{"compound": "CuTi5Sb2", "space_group": "C2/c", "system": "Li(Cu) defect, substituted fraction x = 1/4", "method": "DFT-r2SCAN", "DOS within ~0.4 eV of EF [states/eV per atom]": 1.065}
{"compound": "Zn5MgSe2Te4", "space_group": "P3m1", "system": "neutral Se(Te) defect (site 4 of 4), supercell of 36 atoms", "method": "GW (G0W0@r²SCAN)", "calculated largest gap near EF [eV]": 2.041, "calculated E_LUMO − E_HOMO [eV]": 2.041}
{"compound": "MnAl", "space_group": "Pm-3m", "system": "Re substituting for Al, 1 in 16", "method": "HISS", "remark": "doubtful", "total magnetic moment per cell [μ_B]": 61.46}
{"compound": "In5Ag2", "space_group": "I4/mmm", "system": "Ge(In) defect (site 2 of 3), substituted fraction x = 1/25", "method": "DFT-PBEsol", "substitution energy [eV]": 0.3}
{"compound": "zinc-blende InAs", "space_group": "F-43m", "system": "Na(In) defect, substituted fraction x = 1/16", "method": "TM", "remark": "doubtful: the moment doesn't fit the electron count, so bands are partly filled on this k-mesh", "total magnetic moment per cell [μ_B]": 0.889, "largest on-site spin moment [μ_B]": 0.068}
{"compound": "Rh6VTa", "space_group": "P4/mmm", "system": "Hf(Ta) defect, substituted fraction x = 1/4", "method": "DFT-PBEsol", "DOS within ~0.4 eV of EF [states/eV per atom]": 0.660}
{"compound": "Ti2NbSi2C5", "space_group": "P3m1", "system": "neutral Nb(i) defect, supercell of 30 atoms", "method": "vdW-DF2", "remark": "doubtful: the cells may differ in a second way, such as a distortion that only some of them made, so their differences needn't come from the stated change", "DOS within ~0.4 eV of EF [states/eV per atom]": 0.193}
{"compound": "Al6Ag", "space_group": "I4/mmm", "method": "DFT-PBEsol", "remark": "without LO-TO splitting", "highest-frequency Γ mode without LO–TO splitting [cm⁻¹]": 326}
{"compound": "Nb3LiO8", "space_group": "P2_1/m", "system": "Zn(Li) defect, substituted fraction x = 1/4", "method": "DFT-HSE06", "remark": "doubtful: it includes the strain energy of another functional's geometry", "substitution energy [eV]": 2.6}
{"compound": "Sn2WMoS8", "space_group": "P-6m2", "system": "Cl substituting for S (site 2 of 4), 12.5% Cl", "method": "PBEsol+SOC", "remark": "doubtful", "total magnetic moment per cell [μ_B]": 0.456, "largest on-site spin moment [μ_B]": 0.359, "max. abs. orbital moment on a single atom [μ_B]": 0.033}
{"compound": "PtTa4", "space_group": "I4/m", "system": "neutral Ta(Pt) defect, supercell of 25 atoms", "method": "r²SCAN+rVV10+SOC", "DOS within ~0.4 eV of EF [states/eV per atom]": 0.733}
{"compound": "TiHfAsP", "space_group": "P-3m1", "system": "Sb(As) defect, substituted fraction x = 1/8", "method": "HISS", "DOS within ~0.4 eV of EF [states/eV per atom]": 0.232}